DFT results

LC-ωPBE-D3(BJ)/SMD//B3LYP-D4 predicts that the reaction CH₃COOH + SiF(OH)₂(OSiH₃) → SiF(OH)₂(OC(O)(CH₃)) + SiH₃(OH) in aqueous solution (undissociated molecules at 1 mol/L in pure water, no explicit solvent) (remark: checked against only a few measurements) has a ΔG_rxn at 25 °C of 34.2 kJ mol⁻¹.